DFT results

| compound | system | theory | remark | E_seg at the most favorable segregation site, relative to a substitutional site in bulk Ag (negative if bound) [eV] |
|---|---|---|---|---|
| S segregated at the Σ9 (221)[1-10] symmetric tilt grain boundary in fcc Ag | 0.76 nm² per solute atom | r2SCAN | this method missed its lab check | -0.38 |